Simulation summary

Q: What does PBEsol ΔSCF on r²SCAN+rVV10 geometries give for an I atom (bonded to H, and to Ir of the surface) of intact adsorbed HI on bare Ir(111) (coverage 0.98 per nm²) (remark: not checked against measurements; at best metastable, as a reacted form is lower)?
A: The I 3d5/2 binding energy shift relative to I bonded to H in gas-phase HI (work function of the adsorbate-free surface added) is -1.25 eV.

Q: What does RPBE ΔSCF on r²SCAN+rVV10 geometries give for an I atom (bonded to Hf, and to 2 Co of the surface; one of 3 alike) of intact adsorbed HfI4 on adsorbate-free Co(0001) (adsorbed at a surface density of 1.19 × 10¹⁴ per cm²) (remark: not checked against measurements)?
A: The I 3d5/2 binding energy shift relative to I bonded to Hf in gas-phase HfI₄ (work function of the adsorbate-free surface added) is -1.47 eV.